Calculated properties

Calculations on ordered TiP$_{2}$Te$_{0.5}$Se$_{5.5}$ in P1 with r2SCANh yield a ΔE$_{f}$ of -0.5 eV/atom.
With r2SCAN meta-GGA, we obtain for CuGe$_{2}$In$_{2}$N$_{5}$ in Pbcn a ΔE$_{f}$ of -0.1 eV/atom.
Calculations on Sr3As4O12Br2 in R-3 with r2SCAN+rVV10 yield a ΔE$_{f}$ of -2.0 eV/atom.
Calculations on the lithium copper aluminum sulfide LiCuAl$_{2}$S$_{4}$ in I$\bar{4}$ with r2SCAN meta-GGA yield a ΔE$_{f}$ of -1.2 eV/atom.
With r2SCAN+U, we obtain for Be$_{2}$O$_{8}$P$_{2}$V in P2$_{1}$/c a ΔE$_{f}$ of -2.6 eV/atom.
Calculations on YZn3GaBi4 in P1 with r2SCAN+rVV10 yield a ΔE$_{f}$ of -0.2 eV/atom.
With OFR2, we obtain for MnFeCo2 in Fm-3m a ΔE$_{f}$ of -0.1 eV/atom.
With r2SCAN+rVV10, we obtain for the yttrium bismuth sulfide YBiS$_{3}$ in P2$_{1}$/m (non-spin-polarized) a ΔE$_{f}$ of -1.4 eV/atom.
Measurements on ZrS2 (hexagonal, P-3m1) find a formation enthalpy of -577.4 kJ/mol (298 K). Calculations on zirconium disulfide in P2$_{1}$/m (non-spin-polarized) with r2SCAN+rVV10 yield a ΔE$_{f}$ of -1.8 eV/atom.
Calculations on ordered CuSn$_{1.5}$Si$_{0.5}$N$_{2}$ in P2$_{1}$ with r2SCAN+rVV10 yield a ΔE$_{f}$ of -0.2 eV/atom.
With r2SCAN+rVV10, we obtain for the copper cobalt gold selenide CuCoAuSe$_{3}$ in P3m1 a ΔE$_{f}$ of -0.2 eV/atom.
Calculations on the lithium oxide Li$_{4}$O in P$\bar{3}$m1 with r2SCAN meta-GGA yield a ΔE$_{f}$ of -1.2 eV/atom.
Calculations on WSb2Se5 in P3 with r2SCAN+rVV10 yield a ΔE$_{f}$ of -0.4 eV/atom.
With r2SCAN+rVV10, we obtain for the yttrium gallium oxide YGaO$_{2}$ in R$\bar{3}$m a ΔE$_{f}$ of -2.8 eV/atom.
With GGA-PBEsol, we obtain for the iron platinum silicide FePtSi$_{2}$ in Pmn2$_{1}$ a ΔE$_{f}$ of -0.6 eV/atom.
With r2SCAN+rVV10, we obtain for the cesium indium telluride Cs$_{5}$InTe$_{4}$ in P$\bar{4}$2m a ΔE$_{f}$ of -0.9 eV/atom.